Simulation summary

According to r²SCAN, Nb12WO33 in C2 has a ΔH<sub>f</sub> of -2.8 eV/atom.
According to r²SCAN+U, Mg<sub>2</sub>Mo<sub>3</sub>O<sub>8</sub> in P6<sub>3</sub>mc, No. 186 has an elastic shear modulus of 84 GPa and an elastic modulus (E) of 219 GPa.
At the r²SCAN level, Mn<sub>2</sub>Ga<sub>9</sub> in P2<sub>1</sub>/c, No. 14 shows a magnetization M of 0.0 μ_B/atom.
At the r²SCAN level, tetragonal LaVO<sub>4</sub>(100) shows a surface energy γ of 0.5 J/m^2.
According to r²SCAN, Ta<sub>4</sub>FeSiB<sub>2</sub> in I4/mcm, No. 140 has a maximum magnetic moment on an individual atom of 2.19 Bohr magnetons, a magnetic polarization J of 0.00 T, an absolute value of the spin polarization at E<sub>F</sub> of 0.00 % and a FM stabilisation energy against the most favourable competing order of -24 meV per magnetic atom.
According to PBEsol, Pt<sub>4</sub>Al in P4/m, No. 83 has an elastic shear modulus of 87 GPa and an elastic modulus (E) of 235 GPa.
According to r²SCAN+rVV10, Y<sub>3</sub>InS(001) in Pnma, No. 62 has a surface energy γ of 1.3 J/m^2.
At the r²SCAN+rVV10 level, CsGaTe<sub>2</sub> in I4/mcm, No. 140 shows a ρ<sub>calc</sub> of 5.21 g/cc, a formation energy with respect to competing phases of 34 meV/atom and an atomization energy per atom of 3.07 eV/atom.
According to r²SCAN, KLaPd<sub>2</sub> in Pmmn, No. 59 has a calculated band-gap energy of 0.0 eV.
According to r²SCAN, FePt2Hg in P4/mmm has a maximum magnetic moment on an individual atom of 3.43 Bohr magnetons, a magnetic polarization J of 0.00 T, an absolute value of the spin polarization at E<sub>F</sub> of 0.00 % and a FM stabilisation energy against the most favourable competing order of -17 meV per magnetic atom.
According to derived from HSE06, and from the study of self-trapping (r²SCAN+rVV10, with the carrier's self-interaction removed), Cs2Ta(O2)F5 in P1 has a calculated bandgap minus the depth of the self-trapped hole (STH) level of 2.36 eV.
According to r²SCAN, RuSi in Pnma has a charge-current spin polarization P<sub>j</sub> (majority spin positive) of 0.00 %, a minimum plasma energy ħω_p over all directions of 3.36 eV, a maximum plasma frequency over all directions of 3.59 eV, a product of bulk resistivity and electron mean free path of 13.7 10⁻¹⁶ Ω m², a (ρλ)_min (best transport axis) of 12.9 10⁻¹⁶ Ω m² and a resistivity–mean free path product along the least favorable axis of 14.6 10⁻¹⁶ Ω m².